Computed values

According to GGA-PBEsol, Pb₃HgVP₄ in No. 215 has a V/N of 27 Å³/atom.